Calculated properties

| formula | space group | system | functional | remark | surface energy per unit area [J m-2] |
|---|---|---|---|---|---|
| TlIn3Se4(1 1 0) | I422 | - | r2SCAN+rVV10 | may be polar | 0.7 |
| Cs5Bi2 | Ibam | (101) surface | r2SCAN | perhaps lowered by a distortion | 0.1 |
| YZnAlGe2(10-13) | P3m1 | - | r2SCAN | - | 1.0 |
| ScRu4Ga3 | Im-3m | (100) surface | r2SCAN | - | 2.3 |
| pyrite-type CdS2(5 1 1) | Pa-3 | - | r2SCAN+rVV10 | may be polar | 0.7 |
| ZnBeO2(0 1 0) | Pna2_1 | - | r2SCAN+rVV10 | - | 1.5 |
| Fe4Al3Si(0 0 1) | I4/mmm | - | r2SCAN | - | 2.2 |
| Lu2Se(10-13) | P6_3/mmc | - | r2SCAN+rVV10 | - | 1.1 |
| tetradymite (Bi2Te2S) | R-3m | (0001) surface | r2SCAN+rVV10 | - | 0.1 |
| MgGa2SiN4(1 2 0) | Pmn2_1 | - | r2SCAN+rVV10 | - | 2.2 |
| SrGa2O4 (strontium gallate) | Pnma | (1 1 0) surface | r2SCAN | - | 1.1 |
| SrLaMgRuO6(1 1 -3) | Pc | - | r2SCAN | - | 1.4 |